A (10-10) slab of trigonal Sr2PtSn6 [P-3m1] (11.6 Å slab) was studied in DFT-HSE06 (remark: doubtful), where its density of electronic states g(E) within roughly 0.2 eV on either side of the Fermi level equals 0.327 states/eV per atom.
Within DFT-r2SCAN, a (100) slab of orthorhombic Sc2Pt2Ga [Immm] (4.2 Å slab) is found to have a density of electronic states g(E) within roughly 0.2 eV on either side of the Fermi level of 0.748 states/eV per atom.
orthorhombic Co3Ga2Ge2 [Immm] was studied in DFT-HSE06, where its density of electronic states g(E) within roughly 0.2 eV on either side of the Fermi level equals 0.277 states/eV per atom.
Within DFT (LDA), orthorhombic ordered HfZr0.5Ti0.5N [Amm2] is found to have a density of electronic states g(E) within roughly 0.2 eV on either side of the Fermi level of 0.464 states/eV per atom.